Simulation summary

Q: What does PET-MAD, by classical dynamics give for CaY$_3$H$_{11}$ (R3m) (element: H, temperature: 600, vacancies: 2) (remark: an upper limit, from simulated cells that differ widely)?
A: The log₁₀ D*(H) (value or upper bound, 600 K, 2% H vacancies, uMLIP MD) is -5.96 cm²/s and the base-10 logarithm of the hydrogen ion conductivity (or its upper limit) at 600 K with 2% vacancies on the hydrogen sublattice from molecular dynamics using a universal machine-learning potential is -0.35 S/cm.